Calculated properties

Formula, Symmetry, Case, Method, Remark, Result, expt.
ZnIr2S4, Fd-3m, -, r²SCAN, -, calculated VBM–CBM gap 1.26 eV, -
Ca3Ni7Be2, R-3m, (0001) surface, "PET-MAD (on structures that it relaxed, not DFT)", -, activation energy for dissociative chemisorption of N2(g) (ML potential energies and geometries) 0.00 eV; activation energy for N2* dissociation (ML potential energies and geometries) 1.12 eV, -
anti-CdCl2-type Y2C, -, -, r2SCAN+rVV10, -, net magnetic moment μ 0.10 Bohr magnetons per atom, -
rhombohedral Lu6WO12, R-3, -, HSE06, -, "calculated smallest direct band-gap energy Eg,dir 4.42 eV", -
ottemannite Sn2S3, Pnma, -, HSE06+D3, -, calculated VBM–CBM gap 1.02 eV, band gap 1.09 eV
CuBe2AlTe4, P-42m, (110) surface, "HSE06, with the vacuum from r2SCAN+rVV10", -, HSE06-calculated ionization energy (IE) 5.42 eV; EA (HSE06) 3.44 eV, -
cubic AlAc4Te3, Pm-3m, -, r2SCAN+rVV10, -, enthalpy of formation -1.42 eV/atom, -
La3ThON3, Pm-3m, -, r²SCAN, -, enthalpy of formation -2.01 eV/atom, -
hexagonal NaAs4O6Cl, P6/mmm, -, optB86b-vdW, -, mass per unit volume 3.65 g/cm^3; formation energy ΔEcp relative to the most competing phases 48 meV atom⁻¹, -
α-MgSO4, -, -, r²SCAN, -, enthalpy of formation -2.12 eV/atom, formation enthalpy -1284.9 kJ/mol (298 K)
AlB2-type YbB2, -, (11-20) surface plane, PBE, -, E_surf 1.70 J/m^2, -
"tantalum-doped WS2 containing 5 mol% MoS2, with a dopant concentration of 10^20.6 cm⁻³, after growth in 10^−4 bar of hydrogen at 1100 °C and anion share 0.7 followed by annealing at 675 °C", -, -, HSE06 defect energies with mass action, "hydrogen from H2 or its compound with the anion, whichever gives it the lower chemical potential", log₁₀ of the valence-band hole concentration in cm⁻³ 20.60; μ − μ_sat -0.112 eV, -